DFT results

| crystal | system | method | remark | result |
|---|---|---|---|---|
| zinc oxide (ZnO) | Ag–Mg complex (Ag(Zn)–Mg(Zn)), charge +1, spin 1, about C1 symmetry, nucleus: Zn with 4 O at 1.95 to 2.03 Å, 3.31 Å from the atom with the most spin | r2SCAN on HSE06 geometries | the isotropic part lacks core polarization | ⁶⁷Zn Fermi contact parameter a -5.42 MHz; b(⁶⁷Zn) (hyperfine convention A∥ = a + 2b) -0.58 MHz |
| LaF3(0001) | ligand transfer F* + BBr3 → Br* + BFBr2, which hands Br to a top La atom (originally bonded to 9 F), 1.33 nm² cell | RPBE//r2SCAN+rVV10 | not checked against measurements | E_ads of the reactant prior to reaction (more negative = stronger binding) -0.08 eV; overall reaction energy, separated reactants to separated products -0.58 eV; energy of reaction from the isolated reactants to the adsorbed products, without desorption -0.69 eV; ΔE_des of the gaseous product 0.11 eV |
| bare β-Ga2O3(010) | N atom (in C6H16NSi; bonded to 2 C and Si, and to Ga of the surface) of reacted SiH3(NiPr2) (split into C6H16NSi (on Ga and O) and H (on Ga)), coverage 0.73 per nm² | HSE06 ΔSCF on r2SCAN+rVV10 geometries | its lab check passed, but had no case like this; the surface is metastable, as it has a lower form; other products may be lower | binding energy Eb of the nitrogen 1s level with respect to the vacuum level of the surface without adsorbates (calibrated to one measured line) 404.58 eV |
| Si | Ga–Te complex (Ga(Si)–Te(Si)), charge 0, spin 1/2, about C3v symmetry, nucleus: Ga with 3 Si at 2.37 Å and 1 Te at 2.72 Å, part of the defect, 4.32 Å from the atom with the most spin | HSE06 | the cell is far too small for this state; sensitive to the k-mesh | Voronoi spin population of the atom 0.016 electrons; l = 0 projected spin population in the atom's PAW sphere 0.001 electrons; atomic p spin population ρp (PAW sphere) 0.008 electrons |